## gas-phase reaction GeMe3Et → GeMe2Et + Me
PBE0-D3(BJ) results
BDE_298: 328.0 kJ mol⁻¹
reaction entropy ΔSr (298 K, 1 bar): 168 J/(mol K)